DFT results

[r2SCAN] amorphous In-Ga-Zn oxide (In:Ga:Zn = 5:1:3), O vacancy holding one H (charge +1) (remark: not checked against measurements; a learned potential made the glass; with the core hole its sign may differ; some sites aren't minima in HSE06; some sites include a lasting rearrangement of the glass): site-to-site 1σ variation in the initial-state O 1s CLS for 18 sites, each an average over O within 4 Å of the defect, relative to the same atoms without the defect = 0.08 eV
[r2SCAN] amorphous indium-gallium oxide (2:1 In:Ga), interstitial H (charge +1) (remark: not checked against measurements; a learned potential made the glass; with the core hole its sign may differ; some sites include a lasting rearrangement of the glass): 1σ of ΔE_B(O 1s, initial state) over 33 sites, each averaged over O within 4 Å of the defect except hydroxyl O, referenced to those atoms without the defect = 0.07 eV
[r2SCAN] InGaZnO4 in the amorphous state, interstitial H (charge -1) (remark: not checked against measurements; a learned potential made the glass; with the core hole its sign may differ; some sites aren't minima in HSE06; some sites include a lasting rearrangement of the glass; most sites probably have a lower form): site-to-site 1σ variation in the initial-state O 1s CLS for 66 sites, each an average over O within 4 Å of the defect, relative to the same atoms without the defect = 0.09 eV